Calculated properties

formula	case	method	remark	result
Si-I	Pd substitutional, net spin 1 μB at charge +1 and 0 μB at charge 0	r2SCAN	the spin is unsure; other motions may carry the capture; such barriers missed their lab check, and real ones can be far lower	activation barrier for capture of an electron at charge +1, Marcus model 0.35 eV
monoclinic HfO₂	Se dopant on an O site, on the O site with 4 Hf neighbours at a mean 2.20 Å, net spin 0 μB at charge +4 and 1 μB at charge +3, in a metastable form at charge +3	HSE06	it has rearranged away from the named sites; one charge is never the lowest (negative U); such barriers missed their lab check, and real ones can be far lower	activation barrier for capture of an electron at charge +4, Marcus model 0.13 eV